{"compound": "Cs2MgBr4", "space_group": "I4/mmm", "method": "LDA", "mean electronic dielectric constant ε_∞": 3.050, "mean long-wavelength refractive index": 1.746, "optical anisotropy Δn (n_e − n_o)": -0.026}
{"compound": "Hf₂N₂O", "space_group": "I4/mmm, No. 139", "method": "r2SCAN", "mean electronic dielectric constant ε_∞": 4.939, "mean long-wavelength refractive index": 2.222, "optical anisotropy Δn (n_e − n_o)": -0.371}
{"compound": "Mg₂SrH₆", "space_group": "P3̄1m, No. 162", "method": "LDA", "mean electronic dielectric constant ε_∞": 3.954, "mean long-wavelength refractive index": 1.988, "optical anisotropy Δn (n_e − n_o)": -0.056}
{"compound": "calcium scandium oxide", "space_group": "Fd3̄m, No. 227", "method": "AM05", "mean electronic dielectric constant ε_∞": 4.090, "mean long-wavelength refractive index": 2.022, "optical anisotropy Δn (n_e − n_o)": 0.000}
{"compound": "Ca₂BaI₆", "space_group": "P3̄1m, No. 162", "method": "PBEsol", "mean electronic dielectric constant ε_∞": 3.748, "mean long-wavelength refractive index": 1.936, "optical anisotropy Δn (n_e − n_o)": -0.015}
{"compound": "InSc₂Y₂N₅", "space_group": "Immm, No. 71", "method": "PBEsol", "remark": "doubtful", "mean electronic dielectric constant ε_∞": 10.60, "mean long-wavelength refractive index": 3.255}
{"compound": "chalcopyrite InGaP2", "space_group": "I-42d", "method": "PBEsol", "remark": "doubtful", "mean electronic dielectric constant ε_∞": 11.08, "mean long-wavelength refractive index": 3.329}
{"compound": "InBi₂ScO₆", "space_group": "R3, No. 146", "method": "r2SCAN", "mean electronic dielectric constant ε_∞": 5.358, "mean long-wavelength refractive index": 2.315, "optical anisotropy Δn (n_e − n_o)": -0.075}
{"compound": "AlGaSe₃", "space_group": "Cc, No. 9", "method": "r²SCAN+D3(BJ)", "mean electronic dielectric constant ε_∞": 6.008, "mean long-wavelength refractive index": 2.451}
{"compound": "silver thioaluminate", "space_group": "P3m1, No. 156", "observed": "AgAlS2 (chalcopyrite, I-42d): refractive index 2.3", "method": "EV93", "mean electronic dielectric constant ε_∞": 6.959, "mean long-wavelength refractive index": 2.638, "optical anisotropy Δn (n_e − n_o)": 0.179}
{"compound": "InLi₂RbBr₆", "space_group": "R3̄, No. 148", "method": "r2SCAN", "mean electronic dielectric constant ε_∞": 2.828, "mean long-wavelength refractive index": 1.682, "optical anisotropy Δn (n_e − n_o)": -0.141}
{"compound": "ordered K₀.₅Rb₀.₅MgAgTe₂", "space_group": "C222, No. 21", "method": "PBEsol", "mean electronic dielectric constant ε_∞": 6.428, "mean long-wavelength refractive index": 2.535}
{"compound": "Ga₂AlAg₃O₆", "space_group": "C2/m, No. 12", "system": "-1% uniaxial strain along [001]", "method": "PBEsol", "remark": "doubtful", "mean electronic dielectric constant ε_∞": 6.200, "mean long-wavelength refractive index": 2.490}
{"compound": "Ba₃SiSe₄O", "space_group": "R3m, No. 160", "method": "PBEsol", "mean electronic dielectric constant ε_∞": 5.459, "mean long-wavelength refractive index": 2.336, "optical anisotropy Δn (n_e − n_o)": -0.234}
{"compound": "Zn₄CdBeS₂TeSe₃", "space_group": "P1, No. 1", "method": "PBEsol", "mean electronic dielectric constant ε_∞": 7.222, "mean long-wavelength refractive index": 2.687}
{"compound": "rhombohedral LaGaO3", "space_group": "R-3c", "method": "r²SCAN+D3(BJ)", "mean electronic dielectric constant ε_∞": 4.641, "mean long-wavelength refractive index": 2.154, "optical anisotropy Δn (n_e − n_o)": -0.051}